crystal	case	theory	remark	IIR per cell (in-plane, x + y) [km/mol]
α-cristobalite SiO₂(101) slab bearing 4.9 single silanols (≡Si-OH) per square nanometer of surface	band of the antisymmetric deformation of CH3 bonded to Si (6 modes per cell) at the reacting site before the step O-SiMe3* + Si2Cl6 → O-Si(SiCl3)Cl2* + SiMe3Cl (earlier: SiMe3(NMe2) binds at O-H and loses NMe2 as HNMe2; SiCl3 = trichlorosilyl), 1.6 nm² surface cell	PBEsol	not checked against measurements; rough, from few k-points	6.3